According to DFT (r2SCAN), monoclinic Hg₈S₆TeSe (space group Cm) has an average distance between Te and its 4 nearest neighbours of 2.782 angstrom and an average distance between Se and its 4 nearest neighbours of 2.678 angstrom.
According to hybrid DFT (HSE06), rhombohedral BaCoF₆ (space group R3̄m) has a computed band-gap energy of 2.81 eV.